formula & symmetry & method & calculated E$_{g}$ [eV] \\
\hline
PbCaS$_{2}$ & R$\bar{3}$m & PBEsol & 1.61 \\